Calculated properties

Compound & Space group & Theory & Remark & Result \\
\hline
BaIr2O5 (barium iridium oxide) & #2 & r²SCAN & - & largest atomic moment 0.39 μB; magnetisation 0.00 T; lead of parallel spins over the best other order -8.9 meV per magnetic atom \\
InCr2BS6 & #12 & r2SCAN+rVV10 & - & largest atomic moment 2.74 μB; magnetisation 0.00 T; lead of parallel spins over the best other order -5 meV per magnetic atom \\
CaYNiF7 (calcium yttrium nickel fluoride) & #4 & r2SCAN+U & - & largest atomic moment 1.75 μB; magnetisation 0.00 T; lead of parallel spins over the best other order -6 meV per magnetic atom \\
Y12Fe2Ni2CuPb & #71 & r²SCAN & - & largest atomic moment 2.08 μB; magnetisation 0.00 T; size of the spin polarisation at Fermi level 0.00 %; lead of parallel spins over the best other order -15 meV per magnetic atom \\
SnReCl6 (tin rhenium chloride) & #163 & r2SCAN+rVV10 & - & largest atomic moment 1.71 μB; magnetisation 0.00 T; lead of parallel spins over the best other order -49 meV per magnetic atom \\
Hf2V2Zn3 intermetallic & #191 & r²SCAN & - & largest atomic moment 1.42 μB; magnetisation 0.00 T; size of the spin polarisation at Fermi level 0.00 %; lead of parallel spins over the best other order -122.2 meV per magnetic atom \\
WMn2B2C & #65 & r²SCAN & - & largest atomic moment 1.88 μB; magnetisation 0.00 T; size of the spin polarisation at Fermi level 0.00 %; lead of parallel spins over the best other order -93 meV per magnetic atom \\
TaMoCo4ZnGa & #123 & r²SCAN & - & largest atomic moment 1.14 μB; magnetisation 0.46 T; size of the spin polarisation at Fermi level 99 %; lead of parallel spins over the best other order 99.6 meV per magnetic atom \\
Ni2Pd5Cu4Au intermetallic & #51 & r²SCAN & the magnetic order is undecided & largest atomic moment 0.91 μB; magnetisation 0.00 T; size of the spin polarisation at Fermi level 0.00 %; lead of parallel spins over the best other order -2 meV per magnetic atom \\
iridium dioxide & #141 & r²SCAN & - & largest atomic moment 0.20 μB; magnetisation 0.00 T; size of the spin polarisation at Fermi level 0.00 %; lead of parallel spins over the best other order -10.9 meV per magnetic atom \\
Al2VO4 (aluminum vanadium oxide) & #74 & r²SCAN & - & largest atomic moment 2.07 μB; magnetisation 0.00 T; lead of parallel spins over the best other order -293 meV per magnetic atom \\
KMn2F6 (potassium manganese fluoride) & #225 & r2SCAN+U & - & largest atomic moment 3.88 μB; magnetisation 0.81 T; size of the spin polarisation at Fermi level 100 %; lead of parallel spins over the best other order 26 meV per magnetic atom \\
SrAcFeTaO6 & #7 & r2SCAN+U & - & largest atomic moment 3.45 μB; magnetisation 0.00 T; lead of parallel spins over the best other order -5 meV per magnetic atom \\
SrAcFePaO6 & Pc & r2SCAN+U & the magnetic order is undecided & largest atomic moment 3.46 μB; magnetisation 0.00 T; lead of parallel spins over the best other order 0.0 meV per magnetic atom \\
Fe2VO5 & P-1 & r2SCAN+U & - & largest atomic moment 3.97 μB; magnetisation 0.00 T; lead of parallel spins over the best other order -76 meV per magnetic atom \\
ZrVZn & Imma & r²SCAN & - & largest atomic moment 1.65 μB; magnetisation 0.00 T; size of the spin polarisation at Fermi level 0.00 %; lead of parallel spins over the best other order -47 meV per magnetic atom \\
MgHfAl intermetallic & #143 & r²SCAN & the magnetic order is undecided & largest atomic moment 0.08 μB; magnetisation 0.01 T; size of the spin polarisation at Fermi level 1 %; lead of parallel spins over the best other order 1 meV per magnetic atom \\
Gd2PdAuSe5 (gadolinium palladium gold selenide) & #14 & r2SCAN+rVV10 & the magnetic order is undecided & largest atomic moment 7.00 μB; magnetisation 0.00 T; size of the spin polarisation at Fermi level 0.00 %; lead of parallel spins over the best other order -3 meV per magnetic atom \\
Cu3FeRh4O9 (copper iron rhodium oxide) & #187 & r2SCAN+U+rVV10 & the magnetic order is undecided & largest atomic moment 3.62 μB; magnetisation 0.00 T \\
CrRuTe3 (chromium ruthenium telluride) & #11 & r2SCAN+rVV10 & the magnetic order is undecided & largest atomic moment 3.54 μB; magnetisation 0.33 T; size of the spin polarisation at Fermi level 51 %; lead of parallel spins over the best other order 0.0 meV per magnetic atom \\
CsMn4AsTe3 & Amm2 & r2SCAN+rVV10 & - & largest atomic moment 4.04 μB; magnetisation 0.00 T; lead of parallel spins over the best other order -372 meV per magnetic atom \\
Nb2V5MnSiB4 & Imm2 & r²SCAN & the magnetic order is undecided & largest atomic moment 2.56 μB; magnetisation 0.00 T; size of the spin polarisation at Fermi level 0.00 % \\
PrCu3ScTc3O12 & #148 & r2SCAN+U+rVV10 & 4f moments left out & largest atomic moment 1.59 μB; magnetisation 0.32 T; lead of parallel spins over the best other order -171 meV per magnetic atom \\
AgCrVO4 (silver chromium vanadium oxide) & #1 & r2SCAN+U & - & largest atomic moment 2.46 μB; magnetisation 0.00 T; lead of parallel spins over the best other order -8 meV per magnetic atom \\